Calculated properties

Calculations on Sc3SnN (Pm-3m, #221) with linear response in PBEsol yield a λ of 0.36.

With r²SCAN+rVV10, we obtain for ScCuGe (P-62m) a volume per atom of 15.9 Å3/atom.